Computed values

[r2SCAN+D4] PH3S (space group P-1, no. 2): energy of formation = -0.1 eV/atom
[HSE] Li5MnN4 (space group I-42m): computed band gap = 1.8 eV
[r2SCAN+D4] Pt2C2O2Cl3 (space group P1, no. 1), spin-restricted: density = 5.11 g/cm³
[r²SCAN] LiMg3Au2 (space group P4mm, no. 99): density = 7.39 g/cm³, energy above competing phases = 67 meV/atom, cohesive energy = 2.72 eV/atom, states at Fermi level = 0.28 per eV per atom